Computed values

formula  case  functional  remark  Hf 4f7/2 chemical shift referenced to the substrate's own Hf 4f7/2 line [eV]
amorphous HfO₂ with 6.7 F atoms/nm²  surface Hf atom (bonded to 7 O, and to F of the adsorbate; 4.5 Å below the adsorbate-free surface's top heavy atom) beside reacted F2 (split into 2 × F (on Hf)), adsorbate coverage of 0.84 per nm²  PBEsol ΔSCF on r2SCAN+rVV10 geometries  its lab check passed, but had no case like this; one small patch, and a learned potential made the glass; the surface is metastable, as it has a lower form; other products may be lower; less sure for a transition metal in a compound  0.13